- InGaZnO4 (amorphous), O atom (bonded to 2 In, 1 Ga and 1 Zn; 2.99 Å from the defect) at an O vacancy (charge 0; the missing O was bonded to 3 In and 1 Zn; nearest metals Zn at 1.6 Å, In at 2.0 Å, In at 2.3 Å, In at 2.5 Å and Zn at 3.0 Å): HSE06 on r2SCAN geometries (remark: such values missed their lab check; a learned potential made the glass) ¹⁷O quadrupolar coupling constant C_Q 2.06 MHz